DFT results

Calculations on a (1 1 1)-oriented surface of Cr4 Ge1 Te8 (F-43m) (terminated by half a plane of Cr, with Ge beneath and, on the other side, terminated by half a plane of Cr, with 3 Te beneath) with r²SCAN+rVV10 yield a mean specific surface energy of 0.59 J/m² and a mean tensile surface stress τ (in-plane average) of 0.2 N/m.
With r²SCAN, we obtain for a (0001)-oriented surface of Ag1 Pd1 Sc4 Zn2 (R-3m) (Ag-terminated, with Sc beneath and, on the other side, Sc-terminated, with Zn beneath) a mean specific surface energy of 1.43 J/m² and a mean tensile surface stress τ (in-plane average) of 0.5 N/m.
With r²SCAN+rVV10, we obtain for a (1 1 0)-oriented surface of As3 La4 (I-43d) (As-terminated, with LaAs beneath and, on the other side, LaAs-terminated, with 2 La beneath) a mean specific surface energy of 1.13 J/m² and a mean tensile surface stress τ (in-plane average) of 0.2 N/m.
Calculations on a (1 1 0)-oriented surface of Al1 Cu1 S1 Te1 (Cc) (Cu-terminated, with Te and Cu beneath and, on the other side, Te-terminated, with Al beneath) with r²SCAN yield a mean specific surface energy of 0.43 J/m², a lowest empty surface level below the bottom of the conduction band of 0.27 eV and a mean tensile surface stress τ (in-plane average) of 0.7 N/m.